compound, space group, functional, atomic volume [A^3/atom]
InNi2Pd, I-4m2, r²SCAN, 13.9
Sr3Zn2P4, C2/m, PET-MAD-S 1.6 (machine-learned potential), 22.8